Calculated properties

We ran RPBE + harmonic transition-state theory on rescaled r2SCAN geometries and vibrations on I<sub>i</sub> diffusion in Ir (space group Fm-3m) (on the way I takes a site of Ir and pushes that atom out, under 1 bar of I2, as if the solution stayed dilute and no compound formed) (remark: not checked against measurements; the small cell strains the interstitial, raising its energy; the small cell strains the saddle, raising its energy) and found that its log10 permeability in atoms/(m·s) at 100 °C is -169.0, its log10 permeability in atoms/(m·s) at 400 °C is -85.9 and its log10 permeability in atoms/(m·s) at 800 °C is -47.3.
When O<sub>i</sub> diffusion in AlTi<sub>2</sub>C (space group P6<sub>3</sub>/mmc) (in the fastest direction, within the (001) plane, under 1 bar of O2, as if the solution stayed dilute and no compound formed) is calculated with RPBE + harmonic transition-state theory on rescaled r2SCAN geometries and vibrations (remark: not checked against measurements; one saddle of the network is mostly a move of host atoms, with an assumed prefactor; reaching this path from the most stable site may cost more; beyond the dilute limit, so only a formal value), the log10 permeability in atoms/(m·s) at 100 °C is 45.3, the log10 permeability in atoms/(m·s) at 400 °C is 33.0 and the log10 permeability in atoms/(m·s) at 800 °C is 27.5.
When Br<sub>i</sub> diffusion in AlNi (space group Pm-3m) (under 1 bar each of HBr and H2, as if the solution stayed dilute and no compound formed) is calculated with r2SCAN + harmonic transition-state theory (remark: not checked against measurements; the small cell strains the interstitial, raising its energy; the small cell strains the saddle, raising its energy), the log10 permeability in atoms/(m·s) at 100 °C is -101.4, the log10 permeability in atoms/(m·s) at 400 °C is -48.6 and the log10 permeability in atoms/(m·s) at 800 °C is -24.1.
When F<sub>i</sub> diffusion in AlCo (space group Pm-3m) (under 1 bar of F2, as if the solution stayed dilute and no compound formed) is calculated with r2SCAN+rVV10 + harmonic transition-state theory on rescaled r2SCAN geometries and vibrations (remark: not checked against measurements; run without spin, though r2SCAN would give the crystal moments), the log10 permeability in atoms/(m·s) at 100 °C is -3.9, the log10 permeability in atoms/(m·s) at 400 °C is 6.0 and the log10 permeability in atoms/(m·s) at 800 °C is 10.7.
When Cl migration by the interstitial mechanism in Ni (space group Fm-3m) (ferromagnetic, under 1 bar each of HCl and H2, as if the solution stayed dilute and no compound formed) is calculated with r2SCAN + harmonic transition-state theory on rescaled RPBE geometries and vibrations (remark: not checked against measurements; this functional tends to overestimate metals' moments), the log10 permeability in atoms/(m·s) at 100 °C is -68.9, the log10 permeability in atoms/(m·s) at 400 °C is -30.5 and the log10 permeability in atoms/(m·s) at 800 °C is -12.6.
We ran RPBE + harmonic transition-state theory on rescaled r2SCAN geometries and vibrations on P migration by the interstitial mechanism in W (space group Im-3m) (under 1 bar of P2, as if the solution stayed dilute and no compound formed) (remark: not checked against measurements; the barrier differs much at the rougher settings that chose the path) and found that its log10 permeability in atoms/(m·s) at 100 °C is -52.9, its log10 permeability in atoms/(m·s) at 400 °C is -21.8 and its log10 permeability in atoms/(m·s) at 800 °C is -7.4.
We ran r2SCAN + harmonic transition-state theory on B<sub>i</sub> diffusion in Ru (space group P6<sub>3</sub>/mmc) (in the fastest direction, along [001], under 1 bar each of B2H6 and H2, as if the solution stayed dilute and no compound formed) (remark: this method missed its lab check on diffusivities; beyond the dilute limit, so only a formal value) and found that its log10 permeability in atoms/(m·s) at 400 °C is 7.8 and its log10 permeability in atoms/(m·s) at 800 °C is 15.4.
We ran r2SCAN+rVV10 + harmonic transition-state theory on rescaled r2SCAN geometries and vibrations on P<sub>i</sub> diffusion in ScAl<sub>3</sub> (space group Pm-3m) (under 1 bar each of PH3 and H2, as if the solution stayed dilute and no compound formed) (remark: not checked against measurements) and found that its log10 permeability in atoms/(m·s) at 100 °C is -24.9, its log10 permeability in atoms/(m·s) at 400 °C is -3.4 and its log10 permeability in atoms/(m·s) at 800 °C is 6.7.
We ran RPBE + harmonic transition-state theory on rescaled r2SCAN geometries and vibrations on O migration by the interstitial mechanism in TaC (space group Fm-3m) (under 1 bar of O2, as if the solution stayed dilute and no compound formed) (remark: not checked against measurements) and found that its log10 permeability in atoms/(m·s) at 100 °C is -28.2, its log10 permeability in atoms/(m·s) at 400 °C is -7.7 and its log10 permeability in atoms/(m·s) at 800 °C is 1.8.
We ran PBEsol + harmonic transition-state theory on rescaled r2SCAN geometries and vibrations on B<sub>i</sub> diffusion in AlTi (space group P4/mmm) (in the fastest direction, along [001], under 1 bar each of B2H6 and H2, as if the solution stayed dilute and no compound formed) (remark: not checked against measurements; run without spin, though r2SCAN would give the crystal moments; beyond the dilute limit, so only a formal value) and found that its log10 permeability in atoms/(m·s) at 100 °C is 0.4, its log10 permeability in atoms/(m·s) at 400 °C is 12.8 and its log10 permeability in atoms/(m·s) at 800 °C is 18.7.
We ran r2SCAN+rVV10 + harmonic transition-state theory on rescaled r2SCAN geometries and vibrations on Cl<sub>i</sub> diffusion in Al<sub>3</sub>Ru<sub>2</sub> (space group I4/mmm) (in the fastest direction, within the (001) plane, under 1 bar each of HCl and H2, as if the solution stayed dilute and no compound formed) (remark: not checked against measurements; reaching this path from the most stable site may cost more) and found that its log10 permeability in atoms/(m·s) at 100 °C is -75.5, its log10 permeability in atoms/(m·s) at 400 °C is -34.4 and its log10 permeability in atoms/(m·s) at 800 °C is -15.3.
We ran r2SCAN + harmonic transition-state theory on B migration by the interstitial mechanism in RhAl (space group Pm-3m) (under 1 bar each of B2H6 and H2, as if the solution stayed dilute and no compound formed) (remark: not checked against measurements) and found that its log10 permeability in atoms/(m·s) at 100 °C is -35.5, its log10 permeability in atoms/(m·s) at 400 °C is -7.3 and its log10 permeability in atoms/(m·s) at 800 °C is 5.9.
When H migration by the interstitial mechanism in Ta2AlC (space group P63/mmc) (no tunneling, in the fastest direction, within the (001) plane, under 1 bar of H2, as if the solution stayed dilute and no compound formed) is calculated with PBEsol + harmonic transition-state theory on rescaled r2SCAN geometries and vibrations (remark: not checked against measurements), the log10 permeability in atoms/(m·s) at 100 °C is 9.5, the log10 permeability in atoms/(m·s) at 400 °C is 13.8 and the log10 permeability in atoms/(m·s) at 800 °C is 15.7.
We ran PBEsol + harmonic transition-state theory on rescaled r2SCAN geometries and vibrations on H<sub>i</sub> diffusion in Mo<sub>3</sub>Si (space group Pm-3n) (no tunneling, under 1 bar of H2, as if the solution stayed dilute and no compound formed) (remark: not checked against measurements) and found that its log10 permeability in atoms/(m·s) at 100 °C is 2.6, its log10 permeability in atoms/(m·s) at 400 °C is 9.9 and its log10 permeability in atoms/(m·s) at 800 °C is 13.3.
We ran r2SCAN + harmonic transition-state theory on B<sub>i</sub> diffusion in Ti (space group P6<sub>3</sub>/mmc) (in the fastest direction, within the (001) plane, under 1 bar each of B2H6 and H2, as if the solution stayed dilute and no compound formed) (remark: this method missed its lab check on diffusivities; beyond the dilute limit, so only a formal value) and found that its log10 permeability in atoms/(m·s) at 100 °C is 17.6, its log10 permeability in atoms/(m·s) at 400 °C is 22.3 and its log10 permeability in atoms/(m·s) at 800 °C is 24.7.
We ran r2SCAN+rVV10 + harmonic transition-state theory on rescaled r2SCAN geometries and vibrations on O<sub>i</sub> diffusion in HfN (space group Fm-3m) (under 1 bar of O2, as if the solution stayed dilute and no compound formed) (remark: not checked against measurements; beyond the dilute limit, so only a formal value) and found that its log10 permeability in atoms/(m·s) at 100 °C is -4.2, its log10 permeability in atoms/(m·s) at 400 °C is 5.7 and its log10 permeability in atoms/(m·s) at 800 °C is 10.4.
We ran RPBE + harmonic transition-state theory on rescaled r2SCAN geometries and vibrations on H<sub>i</sub> diffusion in TaN (space group P-62m) (no tunneling, in the fastest direction, along [001], under 1 bar of H2, as if the solution stayed dilute and no compound formed) (remark: not checked against measurements) and found that its log10 permeability in atoms/(m·s) at 100 °C is -25.3, its log10 permeability in atoms/(m·s) at 400 °C is -5.4 and its log10 permeability in atoms/(m·s) at 800 °C is 3.8.
We ran RPBE + harmonic transition-state theory on rescaled r2SCAN geometries and vibrations on N<sub>i</sub> diffusion in V (space group Im-3m) (under 1 bar each of NH3 and H2, as if the solution stayed dilute and no compound formed) (remark: the same calculation in r2SCAN missed its lab check on diffusivities; run without spin, though r2SCAN would give the crystal moments; beyond the dilute limit, so only a formal value) and found that its log10 permeability in atoms/(m·s) at 100 °C is 31.3, its log10 permeability in atoms/(m·s) at 400 °C is 28.0 and its log10 permeability in atoms/(m·s) at 800 °C is 26.6.
When Cl<sub>i</sub> diffusion in TiN (space group Fm-3m) (at rest Cl takes a site of N and pushes that atom out, under 1 bar each of HCl and H2, as if the solution stayed dilute and no compound formed) is calculated with r2SCAN + harmonic transition-state theory (remark: not checked against measurements; the small cell strains the interstitial, raising its energy; the small cell strains the saddle, raising its energy), the log10 permeability in atoms/(m·s) at 100 °C is -147.6, the log10 permeability in atoms/(m·s) at 400 °C is -74.2 and the log10 permeability in atoms/(m·s) at 800 °C is -40.1.
When P<sub>i</sub> diffusion in Al<sub>2</sub>Cu (space group I4/mcm) (in the fastest direction, along [001], under 1 bar each of PH3 and H2, as if the solution stayed dilute and no compound formed) is calculated with RPBE + harmonic transition-state theory on rescaled r2SCAN geometries and vibrations (remark: not checked against measurements), the log10 permeability in atoms/(m·s) at 100 °C is 5.7, the log10 permeability in atoms/(m·s) at 400 °C is 13.5 and the log10 permeability in atoms/(m·s) at 800 °C is 17.2.
When H<sub>i</sub> diffusion in VC (space group Fm-3m) (no tunneling, under 1 bar of H2, as if the solution stayed dilute and no compound formed) is calculated with r2SCAN+rVV10 + harmonic transition-state theory on rescaled r2SCAN geometries and vibrations (remark: not checked against measurements; run without spin, though r2SCAN would give the crystal moments), the log10 permeability in atoms/(m·s) at 100 °C is -7.9, the log10 permeability in atoms/(m·s) at 400 °C is 4.4 and the log10 permeability in atoms/(m·s) at 800 °C is 10.1.
We ran r2SCAN + harmonic transition-state theory on H<sub>i</sub> diffusion in Al<sub>3</sub>Nb (space group I4/mmm) (no tunneling, in the fastest direction, within the (001) plane, under 1 bar of H2, as if the solution stayed dilute and no compound formed) (remark: not checked against measurements) and found that its log10 permeability in atoms/(m·s) at 100 °C is 5.4, its log10 permeability in atoms/(m·s) at 400 °C is 11.6 and its log10 permeability in atoms/(m·s) at 800 °C is 14.5.
When N migration by the interstitial mechanism in Rh (space group Fm-3m) (under 1 bar each of NH3 and H2, as if the solution stayed dilute and no compound formed) is calculated with r2SCAN + harmonic transition-state theory (remark: this method missed its lab check on diffusivities), the log10 permeability in atoms/(m·s) at 100 °C is -25.2, the log10 permeability in atoms/(m·s) at 400 °C is -3.3 and the log10 permeability in atoms/(m·s) at 800 °C is 7.0.
When Cl<sub>i</sub> diffusion in Al<sub>2</sub>Pt (space group Fm-3m) (under 1 bar of Cl2, as if the solution stayed dilute and no compound formed) is calculated with PBEsol + harmonic transition-state theory on rescaled r2SCAN geometries and vibrations (remark: not checked against measurements; a lower, broken-up form of the interstitial isn't counted; an unconverged hop may be higher; the barrier differs much at the rougher settings that chose the path), the log10 permeability in atoms/(m·s) at 100 °C is -15.1, the log10 permeability in atoms/(m·s) at 400 °C is -0.2 and the log10 permeability in atoms/(m·s) at 800 °C is 6.8.